RPBE on r²SCAN+rVV10 geometries run on lone nickel adatom on suspended monolayer 1H-MoSe2 with a molybdenum monovacancy (remark: not checked against measurements; leaving the opening costs more) finished: activation energy for penetration of the sheet from the site where it lands = 0.16 eV
HSE06 hybrid DFT run on Si, single vacancy (Vac_Si), charge +1, spin 1/2, about D2d symmetry, nucleus: Si with 4 Si at 2.35 to 2.41 Å, 3.95 Å from the atom with the most spin, mean of 4 alike (remark: the ground state is unsure; may not be the lowest state of this charge; not fully relaxed; not the lowest state that a search found; the isotropic part lacks core polarization) finished: Fermi-contact hyperfine coupling a for silicon-29 = -4.65 MHz, axial component b of the ²⁹Si hyperfine tensor (A∥ = a + 2b) = -0.79 MHz